Calculated properties

crystal; space group; method; result
ordered AlP0.5As0.5; R3m, #160; GFN1-xTB (tight binding); "modulus of rigidity (Hill average) 33.57 GPa; Young's modulus (Voigt–Reuss–Hill average) 86.62 GPa; elastic tensor component C11 122.0 GPa; elastic tensor component C12 47.34 GPa; elastic tensor component C13 38.04 GPa; elastic tensor component C33 127.5 GPa"
ordered ZnS0.5Se0.5; P-4m2, #115; CHGNet 0.3.0 (machine-learned potential); "modulus of rigidity (Hill average) 19.59 GPa; Young's modulus (Voigt–Reuss–Hill average) 50.23 GPa; elastic tensor component C11 58.04 GPa; elastic tensor component C12 21.61 GPa; elastic tensor component C13 31.68 GPa; elastic tensor component C33 62.14 GPa"
ordered Sc0.875Al0.125N; Cmmm, #65; PET-OMAD-S (machine-learned potential); "modulus of rigidity (Hill average) 160.6 GPa; Young's modulus (Voigt–Reuss–Hill average) 380.1 GPa"
Fe2Mn; C2/m, #12; PET-OMat-S (machine-learned potential); "modulus of rigidity (Hill average) 67.01 GPa; Young's modulus (Voigt–Reuss–Hill average) 174.0 GPa; ν_H 0.298; polycrystalline longitudinal sound velocity 5.318 km s⁻¹; transverse acoustic velocity v_T in polycrystalline form 2.851 km s⁻¹; elastic Debye temperature θ_D 423.8 K"